Calculated properties

Compound	Space group	System	experimental value	Theory	Result
PdTa₂S₆	C2/m	substitutional molybdenum on the tantalum site	-	r2SCAN+rVV10 with HSE06 band edges	E(0/+) - E_VBM 0.10 eV; E_CBM - E(0/+) 0.20 eV
ZnSiAsP	Cc	silicon antisite on the zinc site	-	r2SCAN with HSE06 band edges	number of unpaired spins in charge state +2 0.00; number of unpaired spins in charge state +1 1; number of unpaired spins in charge state 0 0.00
cubic Laves phase SrPd2	Fd-3m	(110) surface, ending in SrPd over Pd and, on the other side, ending in Pd over SrPd	-	r2SCAN meta-GGA	averaged surface energy E_surf 1.20 J m-2; average isotropic surface stress (positive = tensile) 0.6 N/m
NASICON-type rubidium zirconium phosphate	-	oxygen monovacancy, 36f lattice site located at 0.03, 0.2, 0.9	-	r2SCAN with HSE06 band edges	number of unpaired spins in charge state +2 0.00; number of unpaired spins in charge state 0 0.00; number of unpaired spins in charge state -1 1; number of unpaired spins in charge state -2 2
Mn₁₂Sm₂P₇	P-6	(21-30) surface, outermost layer Mn, subsurface MnP, Mn, P, Mn, MnP, Mn, Mn and SmMnP	-	r2SCAN meta-GGA	work function φ 3.67 eV
Ti₀.₈₇₅Hf₀.₁₂₅O₂	Pbca	substitutionally disordered alloy	-	r2SCAN meta-GGA	mean atomic volume 11.0 A^3/atom
BaSiN₂	Cmce	substitutional cerium on the barium site	-	HSE06 hybrid DFT	E(0/+) - E_VBM 3.09 eV; E_CBM - E(0/+) 1.03 eV; E(−/0) - E_VBM 3.54 eV; E_CBM - E(−/0) 0.58 eV
elemental thallium (Tl)	P6₃/mmc	(0001) surface, outermost layer Tl, subsurface Tl	Tl (P63/mmc): work function 4.02 eV	r2SCAN meta-GGA	work function φ 3.64 eV
MgS	F-43m	P on S's site	-	r2SCAN with HSE06 band edges	FWHM at 300 K of the luminescence from electron capture by a centre of charge 0 0.47 eV
GaAg₂BS₄	I-4	(1 0 1) surface, outermost layer Ag, subsurface S, from the bulk band edges	-	HSE06 hybrid DFT	ionization energy 5.96 eV
HfRu₂Si	Fm-3m	(1 1 0) surface, outermost layer HfRu2Si, subsurface HfRu2Si, from the bulk band edges	-	HSE06 hybrid DFT	electron affinity χ 2.95 eV
Ga₃PtSr₂	P-6m2	(0001) surface, outermost layer 2 Ga, subsurface Sr	-	r2SCAN meta-GGA	work function φ 4.68 eV